First-principles data

| Compound | Case | Theory | Remark | Infrared intensity (per cell, field normal to the surface) [km/mol] |
|---|---|---|---|---|
| hydroxylated (101) face of α-cristobalite SiO2 with 4.9 OH nm⁻² present as single silanols | band of the skeletal bend at CH bonded to two C and Hf (the lower in wavenumber of 2 such; 4 modes per cell) at the reacting site after the step O-H* + HfCp2Cl2 → O-Hf(C5H5)2Cl* + HCl, 1.6 nm² cell | rev-vdW-DF2 | not checked against measurements; the product may have lower forms | 0.4 |